First-principles data

At the MACE-MPA-0 (machine-learned potential) level, GaB3Sb4 [P-43m, #215] shows a formation energy from the elements of 0.33 eV/atom.
At the RPBE level, a 2D form of W2MoTe6 (remark: doubtful: it includes the strain energy of another functional's geometry) shows an E_mix (reference: MoTe2 and WTe2 sheets of the same type) of -1.291 meV/atom.